Calculated properties

Q: What does r²SCAN give for ScHF2 in No. 123 (remark: doubtful)?
A: The harmonic average of the effective mass of holes over crystal directions is 0.695 m_0.

Task: estimate the MACE-MPA-0 (machine-learned potential) result for Ti3Ni3Ge2Si in P-6.
Answer: mean atomic volume 13.8 Å³/atom

Q: What does PET-OMat-S (machine-learned potential) give for ordered Zn0.5Hg0.5Se0.5Te0.5 in No. 25?
A: The mean atomic volume is 30.0 Å³/atom.

Task: estimate the GGA-PBE result for Fe3NiN in No. 221.
Answer: DOS at the Fermi level 1.008 states/eV per atom, spin polarization P close to the Fermi level -42.64 % and largest atomic spin magnetic moment 2.246 μB

Task: estimate the rigid-ion Morse (force field) result for ordered Sn0.25Ge0.75O2 in No. 71 (uniaxial strain ∥ [010]: +1.6%).
Answer: mean atomic volume 10.1 Å³/atom

Task: estimate the r²SCAN result for ordered Sn0.5Ge0.5O2 in No. 13 (-3.6% biaxial strain parallel to (100), zero out-of-plane strain).
Answer: lowest zone-centre optic mode frequency (negative when imaginary) 163.3 cm-1, mean electronic dielectric constant ε∞ 3.951 and n∞ (orientational average) 1.988

Q: What does GGA-PBE give for ordered AlP0.6As0.4 in No. 160 (uniaxial strain ∥ [0001]: +2%, transverse dimensions constant)?
A: The lowest zone-centre optic mode frequency (negative when imaginary) is 61.27 cm-1.

Task: estimate the PET-MAD-S 1.6 (machine-learned potential) result for AgAu3Cu2Sn2 in No. 6.
Answer: mean atomic volume 18.1 Å³/atom

Task: estimate the rev-vdW-DF2 result for ordered RbGeCl1.5I1.5 in No. 47.
Answer: VRH shear modulus G 11.94 GPa, Young's modulus (Voigt–Reuss–Hill average) 30.53 GPa, Voigt-Reuss-Hill Poisson ratio ν_VRH 0.278, polycrystalline P-wave velocity 3.234 km s⁻¹, polycrystalline shear wave velocity 1.792 km s⁻¹ and Debye temperature from elastic constants 180.2 K

Q: What does r²SCAN give for CoPtGeSi in No. 6?
A: The mean atomic volume is 14.0 Å³/atom.

Task: estimate the GGA-PBEsol result for Ba2CaTa3O9 in No. 123.
Answer: density 8.374 g cm⁻³, mean distance to the closest neighbouring atom 2.178 Å, a 4.041 Å, length of lattice vector c 12.16 Å and average Ba-site bond length (12 nearest neighbors) 2.884 Å

Measurements on CdGeP2 (I-42d) find a melting point of 1049 K (chalcopyrite).
Q: What does r²SCAN give for chalcopyrite CdGeP2 in No. 122?
A: The m.p. is 1068 K.